Simulation summary

Q: What does r2SCAN+SOC give for CrNi2Zn (#123)?
A: The magnetic anisotropy constant is 0.21 MJ/m³ and the magnetic anisotropy energy is 0.061 meV per magnetic atom.

Q: What does DFT-r2SCAN give for the 197Au nuclear gamma resonance (NGR) spectrum of Sc2AuAl (#123)?
A: The quadrupole splitting (Au) is -0.08 mm/s, the field gradient Vzz (Au) is -0.76 ×10²¹ V/m² and the field gradient's asymmetry (Au) is 0.00.

Task: estimate the r2SCAN+rVV10 result for Pca21 Bi2MoO6 (120) with a P3121 GeO2 (10-10) overlayer.
Answer: work of separation 0.63 J/m²

Q: What does r2SCAN+SOC give for FeRuPt6 (#12)?
A: The orbital moments (spins along [1 0.92 0.50], Fe) is 0.078 μB, the orbital moments (spins along [1 0.92 0.50], Ru) is 0.049 μB, the orbital moments (spins along [0.17 −0.72 1], Fe) is 0.053 μB and the orbital moments (spins along [0.17 −0.72 1], Ru) is 0.066 μB.

Q: What does HSE06+SOC give for Sr3SbN (P63/mmc)?
A: The undoped conductivity over relaxation time (900 K) is 0.00064 ×10¹⁸ per Ω m s.

Task: estimate the HSE06+SOC result for electron transport in BaAuSe3 (#11).
Answer: Seebeck coefficient at 600 K (doping 1e+18 per cm³) 0 μV/K and Seebeck coefficient at 600 K (doping 1e+19 per cm³) 0 μV/K

Task: estimate the DFT-r2SCAN result for La2Sc2CBi2 (#139).
Answer: Curie temperature 93 K, mean field temperature 117 K, Curie Weiss temperature 116 K and magnon bandwidth 264 meV

Q: What does r2SCAN+rVV10 give for Cmcm TaB (010) with a P-3m1 Ta2C (10-10) overlayer?
A: The work of separation is 5.68 J/m², the shortest distance across is 2.11 Å and the contact potential is -0.62 eV.